Simulation summary

PET-MAD-S 1.6 (machine-learned potential) gives HfTi5C3N3 (space group No. 8) ((100)-plane biaxial strain: +1.2%) a strain-induced change in total energy of 5.393 meV atom⁻¹ and an average in-plane stress (tensile positive) of 6.865 GPa.